LAK ΔSCF on r2SCAN geometries run on reduced-density amorphous InGaZnO₄ (ρ = 5.24 g cm⁻³), O atom (of a hydroxyl; neighbours Ga at 1.88 Å (which has 4 O), In at 2.17 Å (5 O); H at 0.977 Å; 0.98 Å from the defect) at interstitial H (charge +1; as a hydroxyl; nearest metals Ga at 2.3 Å, Zn at 2.5 Å, In at 2.6 Å, Ga at 2.8 Å and Zn at 3.4 Å) (remark: a learned potential made the glass; includes a lasting rearrangement of the glass; without the cell's charged background, about 0.2 eV higher per unit of positive charge) finished: O 1s binding energy relative to the average for oxygen in the defect-free film = 2.09 eV